DFT results

DFT (r2SCAN) predicts that hexagonal Sc3Mg2Pd3 (P6_3/mcm) has a magnetization M of 0.00 μ_B/atom. DFT (r2SCAN) gives tetragonal Sr4Mo3O10 (I4/mmm) a magnetization M of 0.00 μ_B/atom. DFT (r2SCAN) gives monoclinic Cu3ScO6 (C2/m) a magnetization M of 0.00 μ_B/atom. r²SCAN+rVV10 gives monoclinic Cd4GeS6 (Cc) a magnetization M of 0.00 μ_B/atom. hybrid DFT (HSE06) predicts that orthorhombic PbHfO3 (Pbam) has a magnetization M of 0.00 μ_B/atom. DFT (r2SCAN) predicts that ScPdP (Pnma) has a magnetization M of 0.00 μ_B/atom. DFT (r2SCAN) gives orthorhombic Y3GaTe2 (Immm) a magnetization M of 0.00 μ_B/atom. r²SCAN+rVV10 predicts that orthorhombic RbGd2CuTe4 (Cmcm) has a magnetization M of 0.00 μ_B/atom. r²SCAN+U gives pyroxene NaMnGe2O6 a magnetization M of 0.40 μ_B/atom. r²SCAN+rVV10 gives orthorhombic Ba2GeN (Pnma) (remark: the magnetic order is undecided) a magnetization M of 0.10 μ_B/atom. DFT (r2SCAN) predicts that tetragonal CdSb2O4 (P4_2/mbc) has a magnetization M of 0.00 μ_B/atom. DFT (r2SCAN) gives Mn5Co3 (Cmmm) a magnetization M of 1.75 μ_B/atom.